Compound & Space group & Case & Functional & Remark & Result \\
\hline
hexagonal gallium(III) nitride & P63mc & slip by 1/3[-12-10] on the (10-10) plane, cut at d = 1.83 Å, in-plane biaxial strain ε∥ = −2% (tension positive) & PBEsol on r²SCAN geometries & not checked against measurements & unstable stacking fault energy (relaxed only along the normal) 2192 mJ/m² \\
hexagonal cadmium(II) selenide & P63mc & slip by 1/3[2-1-10] on the (0001) plane, shuffle set & PBEsol on r²SCAN geometries & not checked against measurements & unstable stacking fault energy (also relaxed sideways) 398 mJ/m² \\
hexagonal zinc(II) sulfide & P63mc & slip by 1/3[-12-10] on the (10-10) plane, glide plane in the 2.20 Å interlayer gap & r2SCAN meta-GGA & not checked against measurements & unstable stacking fault energy (relaxed only along the normal) 929 mJ/m²; fraction of the slip at the energy's maximum (relaxed only along the normal) 0.5; greatest restoring stress (relaxed only along the normal) 8.39 GPa \\
hexagonal hafnium metal & P63/mmc & slip by 1/3[-12-10] on the (10-10) plane, εxx = εyy = −2%, with x and y in the plane & r2SCAN meta-GGA & not checked against measurements & unstable stacking fault energy (relaxed only along the normal) 284 mJ/m²; fraction of the slip at the energy's maximum (relaxed only along the normal) 0.33; greatest restoring stress (relaxed only along the normal) 3.81 GPa \\
ZnSe & F-43m & slip by 1/6[11-2] on (111), in the glide set, with 10×10²⁰ free electrons per cm³ & HSE06 on r²SCAN geometries & not checked against measurements & unstable stacking fault energy (relaxed only along the normal) 698 mJ/m²; fault energy after the whole slip (relaxed only along the normal) 24.8 mJ/m² \\
hexagonal titanium diboride & P6/mmm & slip along [0001] on the (11-20) plane, glide plane in the 1.51 Å interlayer gap & PBEsol on r²SCAN geometries & not checked against measurements & unstable stacking fault energy (also relaxed sideways) 4670 mJ/m² \\
BAs & F-43m & slip by 1/2[1-10] on (111), in the shuffle set, with 2×10²⁰ free electrons per cm³ & LDA on r²SCAN geometries & not checked against measurements & unstable stacking fault energy (relaxed only along the normal) 2934 mJ/m² \\
cubic zirconium mononitride & Fm-3m & slip by 1/2[1-10] on the (110) plane, stretched by 3% perpendicular to the plane, with the work term for that constant stress included & PBEsol on r²SCAN geometries & not checked against measurements & unstable stacking fault energy (relaxed only along the normal) 1044 mJ/m² \\
cubic gallium(III) phosphide & F-43m & slip by 1/2[1-10] on the (111) plane, shuffle set, free-electron concentration of 2×10²⁰ cm⁻³ & HSE06 on r²SCAN geometries & not checked against measurements & unstable stacking fault energy (relaxed only along the normal) 1503 mJ/m² \\
orthorhombic iridium monosilicide & Pnma & slip along [100] on the (010) plane, glide-plane interlayer distance 1.63 Å, b the shortest and c the longest cell axis & RPBE on r²SCAN geometries & not checked against measurements & unstable stacking fault energy (relaxed only along the normal) 1504 mJ/m² \\
PdGe & Pnma & slip by [010] on (001), between atomic planes 0.98 Å apart, axes b < a < c & r2SCAN meta-GGA & not checked against measurements & unstable stacking fault energy (relaxed only along the normal) 1170 mJ/m²; fraction of the slip at the energy's maximum (relaxed only along the normal) 0.5; greatest restoring stress (relaxed only along the normal) 11.33 GPa \\
hexagonal rhenium & P63/mmc & slip by 1/3[-12-10] on the (10-10) plane, εxx = εyy = −2%, with x and y in the plane & RPBE on r²SCAN geometries & not checked against measurements & unstable stacking fault energy (relaxed only along the normal) 710 mJ/m² \\